Calculated properties

- wurtzite Al0.67Sc0.33N with Be on 2.08% of the cation sites and O on 2.08% of the anion sites, stress-free, one quasi-random Al31Sc16BeN47O cell: LDA (remark: the same calculation in r2SCAN+rVV10 missed its lab check) optical permittivity perpendicular to c 5.32, optical permittivity along c 5.63
- amorphous InGaZnO4 (cooled at 270 K/ps), O atom (bonded to 2 Ga and 1 Zn at 1.84 to 1.96 Å), defect-free, quenched sample 2: LAK on r2SCAN geometries (remark: such values missed their lab check; a learned potential made the glass) quadrupole coupling C_Q of ¹⁷O 4.33 MHz
- gaseous PMe2(NEtMe): PBE0-D3(BJ) dipole moment 1.36 D, HOMO energy -6.25 eV, calculated HOMO-LUMO gap 6.04 eV, zero-point energy 489.5 kJ/mol, standard entropy at 298 K 412 J/(mol K), harmonic wavenumber of the strongest infrared band 3123 cm-1
- Al(iPr-amd) adsorbed on Al-terminated θ-CuAl2(001), iPr-amd: N,N'-diisopropylacetamidinate: rev-vdW-DF2 longest C-N bond length within the adsorbate 1.53 Å
- bond scission of adsorbed HCO that gives CO* and H* on rhodium (111): rev-vdW-DF2 C-H distance in the transition state (breaking bond) 1.19 Å, magnitude of the transition state's imaginary frequency (rigid slab) 391 cm-1, net Bader charge on the adsorbate in the transition state -0.38 e, zero-point correction to the forward barrier -0.09 eV
- bare α-Al2O3(0001), surface O atom (bonded to 3 Al, and to Al of the adsorbate; 0.2 Å below the adsorbate-free surface's top heavy atom; one of 3 alike) beside reacted AlMe2(OiPr) (split into C4H10AlO (on Al and O) and CH3 (on Al)), coverage 0.73 per nm²: HSE06 ΔSCF on r2SCAN+rVV10 geometries (remark: its lab check passed, but had no case like this; other products may be lower) core-level O 1s binding energy (from the vacuum level of the adsorbate-free surface, calibrated to one measured line) 536.22 eV, core-level O 1s binding-energy shift (relative to the substrate's own line) 0.98 eV
- In2S3 monolayer (α-In2Se3 prototype), relaxed from a polar start, fourfold metal below and sixfold above: HSE06 on r2SCAN+rVV10 geometries (remark: not checked against measurements; another form is lower than the polar one) calculated band gap 2.08 eV
- wurtzite Al0.67Sc0.33N with Y on 16.7% of the cation sites, (0001) film at -3% biaxial strain, one quasi-random Al24Sc16Y8N48 cell: r²SCAN (remark: not checked against measurements) static permittivity perpendicular to c (at fixed strain) 10.51, static permittivity along c (at fixed strain) 13.35